Computed values

LDA predicts that BaIrPtGa2 (P4/nmm) has an electronic DOS in a window of about ±0.2 eV centered on the Fermi energy of 0.452 states/eV per atom.

r²SCAN+SOC gives Ca4Pt3(10-11) surface (R-3m, rhombohedral) (12.4 Å thin film) an electronic DOS in a window of about ±0.2 eV centered on the Fermi energy of 0.416 states/eV per atom.

r2SCAN predicts that the (100) surface of Ni7Al (I4/mmm) (3.5 Å film) has an electronic DOS in a window of about ±0.2 eV centered on the Fermi energy of 1.025 states/eV per atom, a spin polarization near E_F of -66.22 % and a maximum local spin moment of 0.836 μB.

LDA predicts that the (100) surface of Pd8SbP2 (C2/m) (3.5 Å film) has an electronic DOS in a window of about ±0.2 eV centered on the Fermi energy of 0.812 states/eV per atom.

r2SCAN predicts that La2AgCu(100) surface (Pmn2_1, orthorhombic) (9.4 Å thin film) has an electronic DOS in a window of about ±0.2 eV centered on the Fermi energy of 1.023 states/eV per atom.

PBEsol gives BaNiSi(001) surface (Cmce, orthorhombic) (7.5 Å thin film) an electronic DOS in a window of about ±0.2 eV centered on the Fermi energy of 0.849 states/eV per atom.

TM gives ScAuAg(110) surface (I4mm, tetragonal) (7.4 Å thin film) an electronic DOS in a window of about ±0.2 eV centered on the Fermi energy of 0.730 states/eV per atom.

PBEsol predicts that PdAuSn(110) surface (I4mm, tetragonal) (10.0 Å thin film) has an electronic DOS in a window of about ±0.2 eV centered on the Fermi energy of 0.292 states/eV per atom.

BEEF-vdW gives Mn3Co5Ni2 (P4/mmm, tetragonal) (remark: not the ground state) an electronic DOS in a window of about ±0.2 eV centered on the Fermi energy of 1.322 states/eV per atom, a spin polarization near E_F of -5.69 % and a maximum local spin moment of 1.796 μB.

PBEsol gives a slab cut parallel to the (0001) plane of Ir4Co (parent-cubic {111} orientation, thickness of about 11 Å, with replacement of the outermost iridium by rhodium) an electronic DOS in a window of about ±0.2 eV centered on the Fermi energy of 1.403 states/eV per atom, a spin polarization near E_F of -7.52 % and a maximum local spin moment of 1.473 μB.

LDA gives CrN(110) surface (I4/m, tetragonal) (15.9 Å thin film) an electronic DOS in a window of about ±0.2 eV centered on the Fermi energy of 0.896 states/eV per atom.

HSE06 predicts that a slab cut parallel to the (010) plane of Ca2AlSi (thickness ≈ 11 Å, indices referred to the ordered cell, Li substituted for the outermost Ca) has an electronic DOS in a window of about ±0.2 eV centered on the Fermi energy of 0.377 states/eV per atom.

HSE06 gives the (110) surface of LaYRuCu (F-43m) (12.2 Å film) an electronic DOS in a window of about ±0.2 eV centered on the Fermi energy of 0.542 states/eV per atom.

LDA predicts that a slab cut parallel to the (001) plane of Ag8Zn2Ga (thickness ≈ 12 Å, indices referred to the ordered cell, Li substituted for the outermost Ag) has an electronic DOS in a window of about ±0.2 eV centered on the Fermi energy of 0.342 states/eV per atom.

r2SCAN gives the (110) surface of Ca3AgIn2 (P4/mmm) (13.1 Å film) (remark: doubtful) an electronic DOS in a window of about ±0.2 eV centered on the Fermi energy of 0.513 states/eV per atom.

HSE06 gives Y2AgSe(110) surface (Cmcm, orthorhombic) (7.8 Å thin film) an electronic DOS in a window of about ±0.2 eV centered on the Fermi energy of 0.602 states/eV per atom.